Calculated properties

ScOCl in Pmmn, #59, magnesium dopant on a scandium site (Mg_Sc) / r²SCAN+rVV10 with HSE06 band edges (remark: further charges may be stable) / unpaired electrons (charge 0): 1 / unpaired electrons (charge -1): 0.00
B3 BeSe, vacant selenium site (Va_Se), under the most favorable growth conditions for the defect / r²SCAN with HSE06 band edges / formation energy with Fermi level in mid gap: 3.19 eV
beta-MnB4O7 (110) surface, B termination above O / r²SCAN+U / theoretical gap at face: 4.15 eV
BaCuSi in P213, (110) surface, ending in 2 Ba over BaCuSi / DFT (r2SCAN) / work function: 1.93 eV